First-principles data

B1 PbSe, (110) surface, t_film = 13.1 Å by LDA -> average nearest-neighbor distance 2.856 angstrom, separation of the film's two opposite outermost atomic planes 10.55 angstrom, minimum interatomic distance 2.837 angstrom
zinc-blende GaP [F-43m], (110) surface, t_film = 7.8 Å by LDA -> computed Eg 1.17 eV; vs measured: bulk GaP (zincblende, F-43m): band gap = 2.3 eV (300 K)
monoclinic TiZr2SnS8 [C2/m] by optB86b-vdW -> mean atomic volume 22.3 Å3/atom
BeTa2 [I4/mcm], neutral Be-on-Ta antisite, 24-atom cell, Ta-rich by GGA-PBEsol -> E_f 2.15 eV
orthorhombic La2AgCuSe4 [Pma2] by GGA-PBEsol -> mean atomic volume 23.4 Å3/atom
hexagonal Li6CuAl [P-6m2], silver replacing lithium (site 1 of 2), 8.33% Ag-doped by vdW-DF-C09 -> average DOS within approximately ±0.4 eV of the Fermi level 0.363 states/eV per atom
Hf2CoNi3Si4 [Cm], (010) surface, 7.4 Å film by GGA-PBEsol -> computed Eg 0.00 eV
A15 Nb3Sn, zirconium replacing niobium, 16.7% Zr-doped by GGA-PBEsol (remark: doubtful: the average over energy may be far from the value at the Fermi level itself, and can even change the other way) -> average DOS within approximately ±0.4 eV of the Fermi level 1.214 states/eV per atom
ZrTiO4, slab model of the (100) surface, with a thickness of about 10 Å by GGA-PBEsol -> computed smallest direct gap 2.662 eV
hexagonal TiS [P-6m2], (11-20) surface, t_film = 8.1 Å by GGA-PBE -> work function 3.58 eV
Ge2SSe [Pmn21], neutral Ge-on-Se antisite, 32-atom cell by rev-vdW-DF2 -> average nearest-neighbor outward relaxation at the defect site 0.026 angstrom, maximum atomic displacement in the host lattice 0.267 angstrom
monoclinic InGa2As3 [Pm], neutral oxygen interstitial defect, 24-atom supercell by HSE -> computed largest energy gap near the Fermi level 0.927 eV, computed electronic gap between occupied and empty levels 0.927 eV
monoclinic ZnAg [C2/m] by PBE+D3(BJ) (remark: doubtful: it includes the strain energy of another functional's geometry) -> ΔE_mix vs. P63/mmc Zn and P63/mmc Ag -60.80 meV atom⁻¹
defect chalcopyrite HgGa2Se4 [I-4], neutral Se-on-Ga antisite (site 2 of 2), 35-atom cell by r²SCAN -> average nearest-neighbor outward relaxation at the defect site 0.231 angstrom, maximum atomic displacement in the host lattice 0.327 angstrom
trigonal GaAlN2 [P3m1], (11-20) surface, t_film = 7.9 Å by r2SCAN+rVV10 -> ionization potential (IP) 5.94 eV
trigonal SrCu2As2 [P-3m1], sulfur replacing arsenic, 25% S-doped by LDA -> average DOS within approximately ±0.4 eV of the Fermi level 0.490 states/eV per atom